HSE06 gives neutral antisite indium on the phosphorus sublattice in InBPAs (Pmm2, no. 25) (32-atom supercell, referenced to the pure elements) (remark: doubtful: it includes the strain energy of another functional's geometry) a defect formation enthalpy ΔHf of 1.4 eV.

r2SCAN predicts that a neutral barium-site vacancy in BaY3Ru (P63/mmc, no. 194) (30-atom supercell, referenced to the pure elements) has a defect formation enthalpy ΔHf of 1.5 eV.

PBEsol predicts that a neutral Pd vacancy (next to 3 Mg, 6 Pd, 4 Sc and 1 Sn) in MgSc2Pd4Sn (R-3m) (32-atom cell, from the pure elements) has a defect formation enthalpy ΔHf of 1.7 eV.

PET-OMAD-S (machine-learned potential) predicts that a neutral iridium-site vacancy in Zr3Ti2Ir3 (P63/mcm, no. 193) (32-atom supercell, referenced to the pure elements) has a defect formation enthalpy ΔHf of 3.2 eV.

r2SCAN gives neutral antisite hafnium on the tantalum sublattice in Hf2TaS5Te (P3m1, no. 156) (36-atom supercell, referenced to the pure elements) (remark: doubtful: it includes the strain energy of another functional's geometry) a defect formation enthalpy ΔHf of -2.0 eV.

PBEsol predicts that neutral antisite titanium on the palladium sublattice (site 3 of 5) in TiPd14Sn (P4/mmm, no. 123) (32-atom supercell, referenced to the pure elements) has a defect formation enthalpy ΔHf of -2.5 eV.

PBEsol gives a neutral nitrogen-site vacancy (site 3 of 8) in ordered In0.75Ga0.25N (Cm, no. 8) (32-atom supercell, referenced to the pure elements) a defect formation enthalpy ΔHf of 1.7 eV.

r2SCAN+rVV10 predicts that neutral antisite nickel on the rhodium sublattice (site 3 of 3) in Rh5Ni2 (I4/mmm, no. 139) (supercell of 35 atoms, under rhodium-rich conditions) (remark: doubtful: it includes the strain energy of another functional's geometry) has a defect formation enthalpy ΔHf of 0.0 eV.

PBEsol gives a neutral P vacancy (next to 3 Al and 1 In) in In2AlP3 (P21) (24-atom cell, from the pure elements) a defect formation enthalpy ΔHf of 3.4 eV.

PBEsol gives a neutral Mg-on-Ru antisite in MgTaRu2 (Fm-3m) (32-atom cell, from the pure elements) a defect formation enthalpy ΔHf of 1.0 eV.

PET-OMat-S (machine-learned potential) gives neutral lithium at an interstitial site in RbHg2F5 (Immm, no. 71) (32-atom supercell, referenced to the pure elements) a defect formation enthalpy ΔHf of -3.5 eV.

MS-B86bl predicts that neutral antisite vanadium on the tantalum sublattice in TaVAl (Imma, no. 74) (36-atom supercell, referenced to the pure elements) (remark: doubtful: it includes the strain energy of another functional's geometry) has a defect formation enthalpy ΔHf of 0.7 eV.

r2SCAN predicts that a neutral As-on-Al antisite (site 2 of 2) in InAl2BAs4 (R3m) (32-atom cell, from the pure elements) (remark: doubtful) has a defect formation enthalpy ΔHf of 2.6 eV.

HSE06 predicts that neutral interstitial yttrium in YPdGa2Al4 (P4/mmm, no. 123) (32-atom supercell, referenced to the pure elements) (remark: doubtful: it includes the strain energy of another functional's geometry) has a defect formation enthalpy ΔHf of 2.7 eV.

r2SCAN gives a neutral selenium-site vacancy (site 1 of 4) in Mg3Al2Se6 (R3, no. 146) (33-atom supercell, referenced to the pure elements) a defect formation enthalpy ΔHf of 4.1 eV.

MACE-MPA-0 (machine-learned potential) predicts that a neutral lanthanum-site vacancy in LaRuCoB2 (I-4m2, no. 119) (25-atom supercell, referenced to the pure elements) has a defect formation enthalpy ΔHf of 3.5 eV.

PET-MAD-S 1.6 (machine-learned potential) predicts that a neutral Ir vacancy in IrPtCuAl (F-43m) (32-atom cell, from the pure elements) has a defect formation enthalpy ΔHf of 0.2 eV.

PET-OMAD-S+D3(BJ) (machine-learned potential) gives a neutral antimony-site vacancy (site 4 of 4) in Sb4Te2Se (C2/m, no. 12) (42-atom supercell, referenced to the pure elements) a defect formation enthalpy ΔHf of 1.0 eV.

vdW-DF predicts that neutral antisite gallium on the indium sublattice (site 3 of 3) in In5GaSb6 (P2, no. 3) (24-atom supercell, referenced to the pure elements) has a defect formation enthalpy ΔHf of 0.0 eV.

mBEEF gives a neutral molybdenum-site vacancy (site 2 of 2) in NbMo2Se2Te4 (P3m1, no. 156) (36-atom supercell, referenced to the pure elements) (remark: doubtful: it includes the strain energy of another functional's geometry) a defect formation enthalpy ΔHf of 3.1 eV.

PBEsol gives a neutral Cu vacancy in Ti2Ni3Cu (P-3m1) (36-atom cell, from the pure elements) a defect formation enthalpy ΔHf of 1.8 eV.

HSE06 gives a neutral O vacancy (site 4 of 4) in ZnSnO3 (Pnc2) (40-atom cell, from the pure elements) (remark: doubtful: it includes the strain energy of another functional's geometry) a defect formation enthalpy ΔHf of 3.3 eV.

PBEsol gives a neutral As interstitial in Ga6P2As3Sb (Pmm2) (24-atom cell, from the pure elements) a defect formation enthalpy ΔHf of 2.7 eV.

MACE-MPA-0 (machine-learned potential) gives a neutral hafnium-site vacancy in HfPtCuIn (F-43m, no. 216) (32-atom supercell, referenced to the pure elements) a defect formation enthalpy ΔHf of 0.9 eV.